hybrid DFT (HSE06) predicts that Sc3Cu2Zn (P4/mmm) has a C33 of 121.6 GPa, a C44 of 59.14 GPa, a Poisson's ratio (Voigt–Reuss–Hill average) of 0.259, a polycrystalline P-wave velocity of 5.429 km s⁻¹, a transverse sound velocity v$_{t}$ of the polycrystalline aggregate of 3.096 km s⁻¹ and a Θ$_{D}$ (elastic) of 391.6 K.